compound & space group & case & functional & remark & binding energy of the solute–vacancy pair (positive values mean binding) [eV] \\
\hline
Re & #194 & lanthanum diffusion via vacancies, Re-site substitutional–vacancy pair, vacancy also on the Re site & RPBE on r2SCAN geometries & not checked against measurements; may not be converged with the cell's size & 1.90 \\
ScAl & Pm-3m & Mo migration by the vacancy mechanism, starting from Mo on Sc's site and a vacancy of Sc, whose lowest pair has Mo moved to Al's site & PBEsol on r2SCAN geometries & not checked against measurements; the host rearranges differently round the pair and the lone vacancy & 0.54 \\
Nb2N & #162 & yttrium diffusion via vacancies, Nb-site substitutional–vacancy pair, vacancy also on the Nb site & PBEsol on r2SCAN geometries & not checked against measurements & 0.16 \\
Ru2Al3 & #139 & osmium diffusion via vacancies, Al-site substitutional–vacancy pair, vacancy also on the Al site & optB86b-vdW on r2SCAN geometries & not checked against measurements; the host rearranges differently round the pair and the lone vacancy; in the lowest pair an atom of Ru has filled the Al vacancy and left its own site empty & 0.66 \\